Computed values

VPuCl₆ (C2/m, monoclinic) by r2SCAN+U+rVV10 → J_s 0.39 T, spin polarization at the Fermi level 100 %
MnCe₂Li₃S₆ (C2/m, monoclinic) by DFT (r2SCAN) → J_s 0.29 T, spin polarization at the Fermi level 100 %
CrFeAg₂O₄ (P3̄m1, trigonal) by r2SCAN+U → J_s 0.36 T
Ag₃TlF₇ (Cm, monoclinic) by DFT (r2SCAN) → J_s 0.071 T, spin polarization at the Fermi level -100 %